r2SCAN meta-GGA run on wurtzite GaN doped with 8.33% Cr on the cation sites, stress-free, Ga44Cr4N48 SQS supercell, one configuration (remark: not checked against measurements; the gap is narrow, which makes responses unsure) finished: electromechanical coupling kt² = 1.5 %
r2SCAN meta-GGA run on an O vacancy holding one H in amorphous In-Ti oxide (In:Ti = 5:1), charge -1, with H bonded to Ti at 1.75 Å, In at 1.94 Å, and 2.15 Å from the nearest O (remark: a learned potential made the glass; this method's wavenumbers just missed their lab check) finished: highest harmonic wavenumber of H = 1668 cm-1, Bader charge of H = -0.50 e
ωB97M-V//ωB97X-D3(BJ) run on the gas-phase dissociation TeCl(NHtBu)⁺ → TeCl⁺ + NHtBu (remark: not checked against measurements; the ion is at best metastable) finished: dissociation energy at 0 K = 3.27 eV
DD-PBE0 on HSE06 geometries run on hexagonal lanthana (P-3m1, #164), (Y_La + H_i) complex, charge 0, spin 1/2, about Cs symmetry, nucleus: La with 7 O at 2.35 to 2.74 Å, 4.81 Å from the atom with the most spin, mean of 2 alike (remark: this charge is never the stable one; the isotropic part lacks core polarization) finished: isotropic ¹³⁹La hyperfine coupling a = 22.6 MHz, axial ¹³⁹La hyperfine coupling b (A∥ = a + 2b) = 3.68 MHz
RPBE on r2SCAN geometries run on RuTi (Pm-3m, #221), point defect Be_Ti, chemical potentials bounded by the elemental phases or spontaneous vacancy formation, competing compounds not considered (remark: not checked against measurements; may not be converged with the cell's size) finished: solution energy (Ru-rich, Be from bulk Be) = -0.60 eV, solution energy (Ti-rich, Be from bulk Be) = 0.88 eV
RPBE//rev-vdW-DF2 run on surface reaction cyclo[CH2CH2CH2CH2CH2CH2CH2CH2](ads) → cyclo[CH2CH2CH2CH2CH2CH2CH2CH](ads) + H(ads) on Rh(100) (remark: the reactant is unbound in this method, so this means little) finished: activation barrier from the adsorbed reactant = 0.73 eV
HSE06 hybrid DFT run on N on Si's site near the interface of pseudomorphic Si0.75Ge0.25 on Si(001), within Si0.75Ge0.25, 7.9 Å from interface no. 1 (remark: one site in one model; this method missed its lab check) finished: transition level above valence band of Si0.75Ge0.25 (+1/0) = 0.16 eV, transition level above valence band of Si0.75Ge0.25 (0/-1) = 0.58 eV
HSE06 hybrid DFT run on tetragonal (P42/nmc) Hf0.25Zr0.75O2 with Si on 3.12% of the cation sites, stress-free, one quasi-random Zr24Hf7SiO64 cell (remark: not checked against measurements) finished: shortest edge of the pseudocubic cell = 5.063 Å, middle edge of the pseudocubic cell = 5.063 Å, longest edge of the pseudocubic cell = 5.197 Å
optB88-vdW//rev-vdW-DF2 run on cleavage of AlH2Cl* into AlHCl* and H* on Al/Cu-terminated η2-CuAl(001) (setting with b shortest and a longest) (remark: the same calculation in rev-vdW-DF2 missed its lab check) finished: activation barrier from the adsorbed reactant = 0.76 eV, energy of the transition state relative to the gas-phase reactant = -1.36 eV
HSE06 hybrid DFT run on cubic yttria, (Ge_Y + H_i) complex, charge -1, spin 1/2, on the Y site with 6 O at a mean 2.28 Å, about C1 symmetry, nucleus: O with 1 H at 0.99 Å and 3 Y at 2.28 to 2.38 Å, 3.23 Å from the atom with the most spin (remark: this charge is never the stable one) finished: isotropic ¹⁷O hyperfine coupling a = -36.3 MHz, axial ¹⁷O hyperfine coupling b (A∥ = a + 2b) = -6.35 MHz, quadrupole coupling eQVzz/h of ¹⁷O = -6.96 MHz, field-gradient asymmetry η = 0.02, net spin on the atom (in its Voronoi cell) = 0.038 electrons, net s spin on the atom (in its PAW sphere) = 0.004 electrons
LAK on r2SCAN geometries run on amorphous In-Zn-O with In:Zn = 1:3, O atom (bonded to 1 In and 3 Zn; 3.44 Å from the defect) at an O vacancy (charge 0; the missing O was bonded to 2 In and 1 Zn; nearest metals In at 2.0 Å, In at 2.1 Å, Zn at 2.6 Å, Zn at 2.8 Å and Zn at 3.4 Å) (remark: such values missed their lab check; a learned potential made the glass; it may ionize in a larger cell) finished: quadrupole coupling C_Q of ¹⁷O = 2.21 MHz
r2SCAN+rVV10 run on amorphous Sc2O3, one Kr atom, at one cell's bottleneck, in a ring of 4 Sc and 4 O atoms, centred 1.62 Å from the nearest atom of the undisturbed glass, closest contact Kr to O 2.41 Å (remark: a learned potential made the glass; bonds of the glass change; a lower path may be missing) finished: length of the hop over the barrier = 3.5 Å, largest net move of an atom of the glass in the hop over the barrier = 1.0 Å, barrier of that single hop from its shallower side (at coarser settings) = 2.26 eV, barrier of that single hop from its deeper side (at coarser settings) = 2.62 eV
HSE06 hybrid DFT run on IGZO (P2/m, #10), (Sn_Ga + Zn_Ga) complex, Ga and Zn ordered in rows, charge +1, spin 1/2, about C1 symmetry, nucleus: In with 6 O at 2.15 to 2.23 Å, 4.64 Å from the atom with the most spin (remark: the isotropic part lacks core polarization) finished: isotropic ¹¹⁵In hyperfine coupling a = -17.7 MHz, axial ¹¹⁵In hyperfine coupling b (A∥ = a + 2b) = 0.44 MHz
ωB97X-D3(BJ) run on gas-phase reaction Nb(NH2)2Cl3 + NH3 → Nb(NH2)3Cl2 + HCl finished: activation entropy at 298 K and 1 bar (from separated reactants, singlet path) = -155.2 J/(mol K), zero-point contribution to the activation enthalpy (from separated reactants, singlet path) = -6.6 kJ/mol
DFT (PBEsol) run on OH-terminated α-cristobalite SiO2(101) with 4.9 single Si-OH groups per nm², band of the umbrella of CH3 bonded to Si (3 modes per cell) at the reacting site before the step O-SiMe3* + MgCp2 → O-Mg(C5H5)* + Si(C5H5)Me3 (earlier: SiMe3(NMe2) binds at O-H and loses NMe2 as HNMe2), supercell cross-section 1.6 nm² (remark: not checked against measurements; rough, from few k-points) finished: infrared intensity (per cell, summed over both in-plane directions) = 99 km/mol
HISS run on near-interface Ge dangling bond with two Si and one Ge back-bonds at SiO2 on strain-relaxed Si0.5Ge0.5(001), 0.5 Å into the Si0.5Ge0.5 from interface 2, total charge -1, reaction: Ge-H + H in a bond of the channel → bare Ge + H2 (remark: one path at one site in one model; the bonds that change differ from those named; may include a change elsewhere in the stack; the same calculation in HSE06 missed its lab check) finished: forward barrier = 1.25 eV, reverse barrier = 1.58 eV, reaction energy (final less initial state) = -0.33 eV
PBE0-D3(BJ)/SMD//B3LYP-D4 with no outer waters run on the aqueous equilibrium [Pt(OH)4(H2O)2] + CH3N5 ⇌ [Pt(CH3N5)(OH)4(H2O)] + H2O, ligand, in any protonation state: 5-aminotetrazolate (remark: not checked against measurements, and ωB97M-V/SMD's mean absolute error on binding constants is 9.3 log units) finished: log10 of the equilibrium constant at 25 °C = 9.2
optB88-vdW//rev-vdW-DF2 run on the reaction CH3NH* → CH3N* + H* on Pt(111) (remark: the same calculation in rev-vdW-DF2 missed its lab check) finished: activation barrier from the adsorbed reactant = 1.14 eV
r2SCAN meta-GGA run on dititanium nitride (P42/mnm, #136), Nb diffusing interstitially finished: magnetic moment of Nb (in the lowest state) = 0 μB, relaxation volume (in the lowest state) = 13.7 Å³, shortest Nb-N distance (in the lowest state) = 2.10 Å
ωB97M-V/SMD//B3LYP-D4 run on first intermediate of Br2-mediated aqueous oxidation of the Zn-S bond in Zn(OH)(H2O)2-SH, a cluster representing ZnS, 3 further explicit waters, etchant at 1 mol/L, multistep oxidation; at this point: with the bond whole and no new group other than water on the metal finished: Zn-S Wiberg bond order (bond to the leaving group) = 0.25, intrinsic atomic orbital charge on the central Zn = 1.51 e, intrinsic atomic orbital charge on the leaving S = -0.38 e
HSE06 hybrid DFT run on C-on-Si substitution near the SiO2/4H-SiC interface in polar-face model 3, 4.7 Å into amorphous SiO2 from interface 1 (Si face, (0001), of 4H-SiC), site bonded to 4 O (remark: one site in one model) finished: net spin moment (charge state 0) = 0.00 μB, length of the C atom's shortest bond, to O (charge state 0) = 1.389 Å, intrinsic atomic orbital (IAO) charge of the C atom (charge state 0) = 0.82 e
r2SCAN + T-matrix and Boltzmann transport run on wurtzite gallium nitride, point defect Au_Ga, charge -2, defect conc. 1E20 cm-3, w/o free-carrier scattering (remark: this method missed its lab check on dopants that give free carriers; the defect's scattering is probably a little low) finished: mean phonon-defect scattering rate from the force-constant change alone (1 THz) = 0.17 ns⁻¹, mean phonon-defect scattering rate from the force-constant change alone (1.5 THz) = 1.1 ns⁻¹, mean phonon-defect scattering rate from the force-constant change alone (2 THz) = 30 ns⁻¹, mean phonon-defect scattering rate from the force-constant change alone (3 THz) = 98 ns⁻¹, mean phonon-defect scattering rate from the force-constant change alone (4 THz) = 93 ns⁻¹, mean phonon-defect scattering rate from the force-constant change alone (6 THz) = 85 ns⁻¹
r2SCAN meta-GGA run on niobium monocarbide (Fm-3m, #225), Cd diffusion via vacancies, on the Nb sublattice, in a pair with one Nb vacancy (remark: not checked against measurements) finished: solute-vacancy binding energy (positive if they attract) = -0.03 eV
r2SCAN + harmonic transition-state theory run on threefold-coordinated Ga atom with one dangling bond and three N neighbours, near the interface between SiO2 and the polar faces of Al0.25Ga0.75N, 0.6 Å into the Al0.25Ga0.75N from interface 1, the metal face, (0001), of Al0.25Ga0.75N against SiO2, total charge 0, reaction: among the atoms of Ga-H + HF, a step that breaks Ga-H and F-H and forms Al-F and H-H (remark: one path at one site in one model; a more direct path may be much lower; an end point may not be fully relaxed; only H's modes are counted; no tunnelling; not checked against measurements) finished: kinetic isotope effect on the reverse rate, hydrogen over deuterium (at 125 °C) = 1.8, kinetic isotope effect on the reverse rate, hydrogen over deuterium (at 400 °C) = 1.5
harmonic transition-state theory on optB88-vdW//rev-vdW-DF2 run on SiH2Cl2* → SiHCl2* + H* over Si-terminated CoSi2(111) in the presence of 0.7 iPr-DAD per nm², 1.49 nm² cell, iPr-dad: 1,4-diisopropyl-1,4-diazabutadiene (remark: the same calculation in rev-vdW-DF2 missed its lab check on clean surfaces' barriers; the saddle is mainly another motion than the bond's breaking) finished: log10 of the forward rate constant in s⁻¹ (200 °C) = 7.6, log10 of the forward rate constant in s⁻¹ (300 °C) = 8.3, log10 of the forward rate constant in s⁻¹ (400 °C) = 8.9, log10 of the backward rate constant in s⁻¹ (300 °C, per site at unit coverages) = 0.4, log10 of the reaction probability per collision from the gas (300 °C, if the layer doesn't block it) = -2.7
r2SCAN meta-GGA run on α-quartz GeO2 (P3121), Au migration by the interstitial mechanism, path: the lowest for long-range travel along one line, charge +1 (remark: not checked against measurements) finished: migration barrier = 0.64 eV
r2SCAN on HSE06 geometries run on α-aluminum oxide, (Zr_Al + H_i) complex, q = -2, S = 1, approximate C3 symmetry finished: net spin on all the Al atoms = 0.12 electrons, net spin on all the H atoms = 0.13 electrons, net spin on all the O atoms = 0.55 electrons, net spin on all the Zr atoms = 1.20 electrons
ωB97X-D3(BJ) run on transition state of the gas-phase abstraction reaction between SiH(CH3)3 and CH3 to give SiH(CH2)(CH3)2 and CH4, reaction path with 2S+1 = 2 finished: magnitude of the imaginary frequency = 1802 cm-1, total Hirshfeld charge on the first reactant's atoms = 0.01 e, net spin population on the first reactant's atoms = 0.49
LAK on r2SCAN+rVV10 geometries run on 2H-phase WSe2 (P63/mmc) with 4.17% Hf-for-W substitution (dopant concentration 6.7×10²⁰ cm⁻³), non-SOC calculation, bulk layered phase, ordered array of charge-neutral dopants, undoped lattice constants from r2SCAN+rVV10 (remark: not checked against measurements) finished: calculated band gap of the undoped host = 1.201 eV
LAK on r2SCAN geometries run on amorphous In-Ga-O with In:Ga = 1:1, O atom (bonded to 1 In and 2 Ga; 3.70 Å from the defect) at interstitial H (charge +1; as a hydroxyl; nearest metals Ga at 2.3 Å, Ga at 2.5 Å, In at 2.7 Å, In at 2.8 Å and Ga at 3.3 Å) (remark: such values missed their lab check; a learned potential made the glass; includes a lasting rearrangement of the glass) finished: quadrupole coupling C_Q of ¹⁷O = 3.53 MHz
r2SCAN meta-GGA run on complex of one oxygen vacancy and 2 hydrogen atoms near the interface of amorphous Al2O3 with the β-Ga2O3(-201) substrate, 0.7 Å into the a-Al2O3 from interface 2 (remark: one site in one model; the passivant doesn't stay bonded at the defect; its depth differs with its charge; the same calculation in HSE06 missed its lab check) finished: transition level above valence band of β-Ga2O3 (+4/+2) = 2.07 eV
r2SCAN+rVV10 run on initially clean (100) surface of NbN after 5.2 N per nm² have each been replaced by 3 Cl, 0.78 nm^2 surface supercell (remark: a rebuilt layer, which a real surface needn't reach; from a provisional projection; the slab may be too thin) finished: mean ICOHP of the intact back bonds to N before the modification (surface Nb bonded to 1 Cl of the added atoms) = -3.33 eV, mean ICOHP of the intact back bonds to N after the modification (surface Nb bonded to 1 Cl of the added atoms) = -3.41 eV